{"compound": "amorphous ZrF₄ model", "system": "top Zr atom (originally bonded to 6 F) carrying 3 C2H5 (the surface has 3 F fewer), 1.39 nm² surface cell", "method": "r2SCAN+rVV10", "remark": "one site of one small amorphous model", "Bader atomic charge of Zr [e]": 2.41, "Q_Bader(ligands, total) [e]": -1.26, "outward displacement of the Zr atom [Å]": 0.35, "smallest bond length linking the zirconium atom to the surface [Å]": 2.11, "residual coordination number of the Zr atom to the surface": 4}